Ge2S3 (R-3), +1% uniaxial strain along [0001] | DFT-HSE06 | calculated smallest direct gap: 1.089 eV